First-principles data

Zr3Bi2Sb (space group #63), -4.5% uniaxial strain along [010], other dimensions held / r²SCAN / electronic DOS in a window of about ±0.4 eV centered on the Fermi energy: 0.582 states/eV per atom / strain energy E_s: 34.02 meV/atom / stress along the uniaxial loading direction (positive for tension): -10.58 GPa
ordered BaI1.5Br0.5 (space group #164) / HSE / theoretical energy gap: 3.61 eV
SrSi6 (space group P4/mmm) / GGA-PBEsol / wavenumber of the lowest-lying optical phonon at the Brillouin zone centre (negative if imaginary): -168.5 cm^-1
Sr2NbO4 (space group #139) / MACE-MPA-0 (machine-learned potential) / VRH shear modulus G: 50.97 GPa / modulus of elasticity (Hill average): 133.6 GPa / C11: 226.7 GPa / C12: 45.35 GPa / C13: 78.87 GPa / C33: 201.0 GPa